CCSD(T)//PBE0-D3(BJ) gives the gas-phase reaction BH2Br → BH2 + Br (remark: not checked against measurements) a ΔH_298K of reaction of 443.0 kJ mol⁻¹.